Calculated properties

Task: estimate the DD-PBE0 on HSE06 geometries result for As on Si's site next to a vacancy of Si in 4H-SiC (space group P63mc) (4H polytype, charge -2, spin 1/2, on the quasi-cubic site of Si and the quasi-cubic site of Si, about C1 symmetry, nucleus: C with 4 Si at 1.88 to 1.90 Å, 2.91 Å from the atom with the most spin).
Answer: ¹³C isotropic hyperfine parameter a_iso 14.7 MHz, dipolar part of the ¹³C hyperfine interaction, (A∥ − A_iso)/2 5.71 MHz and local spin population from Voronoi analysis 0.049 electrons